{"compound": "K₃AgCr₂O₈", "space_group": "P3̄m1", "method": "DFT-PBEsol", "average electron effective mass [mₑ]": 2.48}
{"compound": "Li₄SrSe₂I₂", "space_group": "P4/mmm", "system": "uniaxially strained by -2% along [110]", "method": "DFT-PBE", "average electron effective mass [mₑ]": 0.54}